According to scalar-relativistic r²SCAN, an isolated neutral S–As atom pair (lowest-lying electronic state obtained) has an excitation energy from the lowest to the next electron configuration found at 0.35 Å of 0.29 eV, an excitation energy from the lowest to the next electron configuration found at 0.4 Å of 0.25 eV, an excitation energy from the lowest to the next electron configuration found at 0.45 Å of 0.55 eV, an excitation energy from the lowest to the next electron configuration found at 0.5 Å of 0.53 eV, an excitation energy from the lowest to the next electron configuration found at 0.6 Å of 0.25 eV and an excitation energy from the lowest to the next electron configuration found at 0.7 Å of 0.95 eV.

At the scalar-relativistic r²SCAN level, an isolated pair of neutral K atoms (lowest electronic state found) shows an excitation energy from the lowest to the next electron configuration found at 0.2 Å of 0.03 eV, an excitation energy from the lowest to the next electron configuration found at 0.25 Å of 0.21 eV, an excitation energy from the lowest to the next electron configuration found at 0.3 Å of 0.35 eV, an excitation energy from the lowest to the next electron configuration found at 0.35 Å of 0.75 eV, an excitation energy from the lowest to the next electron configuration found at 0.5 Å of 0.61 eV and an excitation energy from the lowest to the next electron configuration found at 0.6 Å of 0.97 eV.

According to scalar-relativistic r²SCAN, the Pd + Pd system (two neutral atoms in free space) (lowest-lying electronic state obtained) has an excitation energy from the lowest to the next electron configuration found at 1 Å of 0.45 eV, an excitation energy from the lowest to the next electron configuration found at 1.1 Å of 0.68 eV, an excitation energy from the lowest to the next electron configuration found at 1.2 Å of 0.66 eV, an excitation energy from the lowest to the next electron configuration found at 1.3 Å of 0.51 eV, an excitation energy from the lowest to the next electron configuration found at 1.4 Å of 0.02 eV and an excitation energy from the lowest to the next electron configuration found at 1.5 Å of 0.24 eV.

According to scalar-relativistic r²SCAN, an isolated neutral Al–Ag atom pair (lowest-lying electronic state obtained) has an excitation energy from the lowest to the next electron configuration found at 1 Å of 0.02 eV, an excitation energy from the lowest to the next electron configuration found at 1.1 Å of 0.38 eV, an excitation energy from the lowest to the next electron configuration found at 1.2 Å of 0.57 eV, an excitation energy from the lowest to the next electron configuration found at 1.3 Å of 0.27 eV, an excitation energy from the lowest to the next electron configuration found at 1.4 Å of 0.04 eV and an excitation energy from the lowest to the next electron configuration found at 1.5 Å of 0.14 eV.

At the scalar-relativistic r²SCAN level, an isolated neutral Cu–Ga atom pair (lowest-lying electronic state obtained) shows an excitation energy from the lowest to the next electron configuration found at 0.8 Å of 0.43 eV, an excitation energy from the lowest to the next electron configuration found at 0.9 Å of 0.51 eV, an excitation energy from the lowest to the next electron configuration found at 1 Å of 0.72 eV, an excitation energy from the lowest to the next electron configuration found at 1.1 Å of 0.10 eV, an excitation energy from the lowest to the next electron configuration found at 1.2 Å of 0.54 eV and an excitation energy from the lowest to the next electron configuration found at 1.3 Å of 0.29 eV.

At the scalar-relativistic r²SCAN level, an isolated neutral As–Kr atom pair (lowest-lying electronic state obtained) shows an excitation energy from the lowest to the next electron configuration found at 0.3 Å of 0.73 eV, an excitation energy from the lowest to the next electron configuration found at 0.4 Å of 0.34 eV, an excitation energy from the lowest to the next electron configuration found at 0.5 Å of 0.40 eV, an excitation energy from the lowest to the next electron configuration found at 0.6 Å of 0.59 eV, an excitation energy from the lowest to the next electron configuration found at 0.8 Å of 0.74 eV and an excitation energy from the lowest to the next electron configuration found at 2.2 Å of 0.86 eV.

According to scalar-relativistic r²SCAN, an isolated neutral Se–Sr atom pair (lowest-lying electronic state obtained) has an excitation energy from the lowest to the next electron configuration found at 1.1 Å of 0.37 eV, an excitation energy from the lowest to the next electron configuration found at 1.2 Å of 0.82 eV, an excitation energy from the lowest to the next electron configuration found at 1.3 Å of 0.22 eV, an excitation energy from the lowest to the next electron configuration found at 1.4 Å of 0.11 eV and an excitation energy from the lowest to the next electron configuration found at 1.8 Å of 0.75 eV.

At the scalar-relativistic r²SCAN level, an isolated neutral Cr–Pt atom pair (lowest-lying electronic state obtained) shows an excitation energy from the lowest to the next electron configuration found at 0.8 Å of 0.95 eV, an excitation energy from the lowest to the next electron configuration found at 0.9 Å of 0.91 eV, an excitation energy from the lowest to the next electron configuration found at 1 Å of 0.79 eV, an excitation energy from the lowest to the next electron configuration found at 1.1 Å of 0.37 eV, an excitation energy from the lowest to the next electron configuration found at 1.2 Å of 0.09 eV and an excitation energy from the lowest to the next electron configuration found at 1.3 Å of 0.09 eV.

At the scalar-relativistic r²SCAN level, an isolated neutral Ar–Y atom pair (lowest-lying electronic state obtained) shows an excitation energy from the lowest to the next electron configuration found at 1.5 Å of 0.41 eV, an excitation energy from the lowest to the next electron configuration found at 1.6 Å of 0.32 eV, an excitation energy from the lowest to the next electron configuration found at 1.8 Å of 0.19 eV, an excitation energy from the lowest to the next electron configuration found at 2 Å of 0.08 eV, an excitation energy from the lowest to the next electron configuration found at 2.2 Å of 0.01 eV and an excitation energy from the lowest to the next electron configuration found at 2.4 Å of 0.09 eV.

According to scalar-relativistic r²SCAN, an isolated neutral B–P atom pair (lowest-lying electronic state obtained) has an excitation energy from the lowest to the next electron configuration found at 0.07 Å of 0.21 eV, an excitation energy from the lowest to the next electron configuration found at 0.1 Å of 0.65 eV, an excitation energy from the lowest to the next electron configuration found at 0.15 Å of 0.60 eV, an excitation energy from the lowest to the next electron configuration found at 1.3 Å of 0.85 eV, an excitation energy from the lowest to the next electron configuration found at 1.4 Å of 0.27 eV and an excitation energy from the lowest to the next electron configuration found at 1.5 Å of 0.19 eV.

According to scalar-relativistic r²SCAN, an isolated pair of neutral Si and Ni atoms (lowest electronic state found) has an excitation energy from the lowest to the next electron configuration found at 0.45 Å of 0.44 eV, an excitation energy from the lowest to the next electron configuration found at 0.5 Å of 0.44 eV, an excitation energy from the lowest to the next electron configuration found at 0.6 Å of 0.19 eV, an excitation energy from the lowest to the next electron configuration found at 0.7 Å of 0.37 eV, an excitation energy from the lowest to the next electron configuration found at 0.8 Å of 0.68 eV and an excitation energy from the lowest to the next electron configuration found at 0.9 Å of 0.70 eV.

According to scalar-relativistic r²SCAN, an isolated neutral Mn–Cd atom pair (lowest-lying electronic state obtained) has an excitation energy from the lowest to the next electron configuration found at 2.8 Å of 0.58 eV and an excitation energy from the lowest to the next electron configuration found at 3 Å of 0.79 eV.

According to scalar-relativistic r²SCAN, an isolated pair of neutral W and Os atoms (lowest electronic state found) has an excitation energy from the lowest to the next electron configuration found at 1.8 Å of 0.14 eV and an excitation energy from the lowest to the next electron configuration found at 2 Å of 0.09 eV.

At the scalar-relativistic r²SCAN level, an isolated pair of neutral Fe and Ni atoms (lowest electronic state found) shows an excitation energy from the lowest to the next electron configuration found at 0.8 Å of 0.47 eV, an excitation energy from the lowest to the next electron configuration found at 0.9 Å of 0.23 eV, an excitation energy from the lowest to the next electron configuration found at 1 Å of 0.17 eV, an excitation energy from the lowest to the next electron configuration found at 1.1 Å of 0.17 eV, an excitation energy from the lowest to the next electron configuration found at 1.2 Å of 0.18 eV and an excitation energy from the lowest to the next electron configuration found at 1.3 Å of 0.39 eV.

According to scalar-relativistic r²SCAN, an isolated neutral S–Sc atom pair (lowest-lying electronic state obtained) has an excitation energy from the lowest to the next electron configuration found at 0.15 Å of 0.42 eV, an excitation energy from the lowest to the next electron configuration found at 0.2 Å of 0.11 eV, an excitation energy from the lowest to the next electron configuration found at 0.25 Å of 0.95 eV, an excitation energy from the lowest to the next electron configuration found at 0.35 Å of 0.59 eV, an excitation energy from the lowest to the next electron configuration found at 0.4 Å of 0.04 eV and an excitation energy from the lowest to the next electron configuration found at 0.45 Å of 0.39 eV.

At the scalar-relativistic r²SCAN level, an isolated neutral Be–Ba atom pair (lowest-lying electronic state obtained) shows an excitation energy from the lowest to the next electron configuration found at 0.6 Å of 0.36 eV, an excitation energy from the lowest to the next electron configuration found at 0.7 Å of 0.33 eV, an excitation energy from the lowest to the next electron configuration found at 0.8 Å of 0.68 eV, an excitation energy from the lowest to the next electron configuration found at 0.9 Å of 0.52 eV, an excitation energy from the lowest to the next electron configuration found at 1 Å of 0.27 eV and an excitation energy from the lowest to the next electron configuration found at 1.1 Å of 0.12 eV.